First-principles data

When the reaction H2O2* → 2 OH* on Rh(111) precovered with 1.9 (MeCp) per nm² (1.57 nm² cell) is calculated with RPBE//rev-vdW-DF2 (remark: any barrier to entering the layer is left out; the top lies below the separated reactants or products), the transition-state energy referenced to the vapor-phase reactant is -0.04 eV.
When the surface reaction MoOCl3_ads → MoCl3_ads + O_ads on Mo(110) with 10.7 × 10¹⁴ cm⁻² of preadsorbed O (lateral cell area: 1.12 nm²) is calculated with optB88-vdW//rev-vdW-DF2 (remark: the same calculation in rev-vdW-DF2 missed its lab check on clean surfaces' barriers; the layer has a lower arrangement that the search missed; the barrier may be far too high, as the path may not begin at the reactant's lowest pose; the layer rearranges into a higher form than its reference, and a lower one may exist; only an estimate, as no saddle converged), the transition-state energy referenced to the vapor-phase reactant is -1.40 eV and the difference in gas-referenced transition-state energy between the covered and clean surfaces (covered − clean) is 3.35 eV.
When H loss from adsorbed HCOOH to give HCOO* and H* on Ru(0001) after preadsorption of 1.9 C5H5 per nm² (lateral cell area: 1.59 nm²) is calculated with optB88-vdW//rev-vdW-DF2 (remark: the same calculation in rev-vdW-DF2 missed its lab check on clean surfaces' barriers; any barrier to entering the layer is left out), the transition-state energy referenced to the vapor-phase reactant is -0.66 eV.
When the reaction Ir(cod)(Cp)* → Ir(cod)* + (Cp)* on Ir(111) precovered with 7.4 O per nm² (1.61 nm² cell, cod: 1,5-cyclooctadiene) is calculated with optB88-vdW//rev-vdW-DF2 (remark: the same calculation in rev-vdW-DF2 missed its lab check on clean surfaces' barriers; any barrier to entering the layer is left out; DFT didn't follow the whole path), the transition-state energy referenced to the vapor-phase reactant is -0.08 eV.